When LiTl$_{3}$S$_{2}$ (space group C2/m) is calculated with r²SCAN+rVV10, the layer electron affinity is 2.87 eV, the layer thickness between outermost nuclei is 5.86 Å, the layer spacing in the crystal is 8.22 Å and the shortest contact between layers is 3.56 Å.